First-principles data

When an isolated Kr⁰–Ir⁰ atom pair (lowest electronic state found, head-on collision, by centre-of-mass energy) is calculated with scalar-relativistic Hartree-Fock (remark: not checked against measurements; lacks spin-orbit coupling, which matters here), the distance of closest approach (at 1 eV) is 2.548 Å, the distance of closest approach (at 3 eV) is 2.136 Å, the distance of closest approach (at 10 eV) is 1.762 Å, the distance of closest approach (at 30 eV) is 1.480 Å and the distance of closest approach (at 100 eV) is 1.189 Å.